Task: estimate the HSE06-D3//r²SCAN+rVV10 result for O/α-Al₂O₃(0001) (bare surface) (0.73 adsorbates per nm²) (remark: not checked against measurements).
Answer: E_ads (negative for stable adsorption) -1.78 eV and E_ads (vs. ½ O₂) 0.94 eV

Task: estimate the LAK ΔSCF on r²SCAN geometries result for an In atom (with a share of the trapped electrons; neighbours O at 2.10, 2.17, 2.18, 2.23 and 2.38 Å; nearest metal Ga at 3.06 Å; 2.55 Å from the defect) at interstitial H (charge -1; as a hydroxyl; nearest metals Ga at 2.5 Å, In at 2.6 Å, Ga at 2.7 Å, In at 2.7 Å and In at 3.5 Å) in amorphous In-Ga-O with In:Ga = 1:2 (remark: not checked against measurements; a learned potential made the glass; metals trap two of the electrons, and in HSE06 such forms are almost never as stable as charge +1; includes a lasting rearrangement of the glass; without the cell's charged background, about 0.2 eV higher per unit of positive charge).
Answer: core-electron binding energy shift ΔCEBE of In 3d from the In mean in the defect-free film -0.41 eV

Task: estimate the PBEsol on HSE06 geometries result for carbon incorporated on the silicon sublattice in beta-Si₃N₄ (-3 charge state, S = 1/2, symmetry close to C1) (remark: this charge is never the stable one).
Answer: total spin-up minus spin-down population of the C atoms 0.61 electrons, total spin-up minus spin-down population of the N atoms 0.26 electrons and total spin-up minus spin-down population of the Si atoms 0.12 electrons

Q: What does ωB97M-V//ωB97X-D3(BJ) give for the gas-phase dissociative electron attachment e⁻ + NiI(NH2) → Ni(NH2)⁻ + I (remark: not checked against measurements; a ground state's spin is unsure)?
A: The thermodynamic threshold (T = 0 K) is 2.21 eV.